Calculated properties

ωB97M-V//ωB97X-D3(BJ) predicts that the oxidative addition [Rh(Me-amd)(CO)2] + HBr → [RhH(Me-amd)Br(CO)2] in the gas phase (Me-amd: N,N'-dimethylacetamidinate) (remark: this method missed its lab check on activation energies) has a H(TS) − H(separated reactants) at 298 K on the singlet (S = 0) surface of 37.5 kJ/mol.

harmonic transition-state theory on RPBE//rev-vdW-DF2 predicts that detachment of the CCHCHCHCH ring from Rh(cyclo[CCHCHCHCH])(CH2CHCHCH2)* on Rh(100), with the ring and Rh(CH2CHCHCH2) both remaining adsorbed (remark: an adsorbate's ring lies on the surface, and has nearly left its metal) has a log10 of the forward rate coefficient in s⁻¹ at 200 °C of 4.2, a log10 of the forward rate coefficient in s⁻¹ at 300 °C of 5.7 and a log10 of the forward rate coefficient in s⁻¹ at 400 °C of 6.7.

HSE06 predicts that the complex formed by a Sc dopant on a Hf site and an Al dopant on a Hf site in ferroelectric orthorhombic hafnium oxide (charge -1, spin 1/2, about C1 symmetry, nucleus: Hf with 7 O at 2.05 to 2.25 Å, 3.61 Å from the atom with the most spin) (remark: this charge is never the stable one; the electron may be partly the host's own) has an integrated spin magnetization in the atom's Voronoi volume of -0.001 electrons and an integrated d spin density inside the atomic PAW sphere of -0.001 electrons.

HSE06 on r²SCAN+rVV10 geometries predicts that polar o-HfO2 co-doped with cation-site Al (6.25%) and anion-site H (3.12%) (stress-free, one quasi-random Hf30Al2O62H2 cell, uniform polarization reversal through the tetragonal structure) (remark: not checked against measurements; the tetragonal structure is distorted) has an energy barrier for polarization reversal of 63.3 meV per formula unit.

CCSD(T)//ωB97X-D3(BJ) predicts that the gas-phase dissociative ionization e⁻ + CrO2H(OiPr) → CrO2H⁺ (rearranged) + OiPr + 2 e⁻ (remark: not checked against measurements; some of this molecule's thresholds have a large triples correction; spin-contaminated) has an Eth (thermochemical, 0 K) of 11.75 eV.

r²SCAN+rVV10 gives w-AlN:Y with Y at 33.3% of cation sites ((0001) film at +2% biaxial strain, one quasi-random Al32Y16N48 cell, uniform polarization reversal through the layered hexagonal structure) (remark: not checked against measurements) an energy barrier for polarization reversal of 235.3 meV per formula unit and an end-point energy difference of the switching path (final minus initial) at fixed dopant arrangement of 0.7 meV per formula unit.

RPBE//rev-vdW-DF2 gives Pt(111) with adsorbed AlH3 (remark: the same calculation in rev-vdW-DF2 missed its lab check) an adsorption energy, with more negative values meaning stronger binding of -2.71 eV and a formation energy with respect to solid Al and gas-phase H2 of -1.41 eV.

RPBE//r²SCAN+rVV10 gives the reaction AsH2* + H* → AsH* + H2(g) (elimination from an adsorbed fragment; the group's H leaves with the other site's H, and its As atom bonds to that site) at two neighbouring atoms of a step's edge (Si-AsH2 and Si-H) on otherwise H-covered Si(001)-(2×1) with SB steps (nonrebonded) (4.73 nm² cell) (remark: not checked against measurements) an Ea, largest rise from a local minimum to a saddle point of 1.93 eV.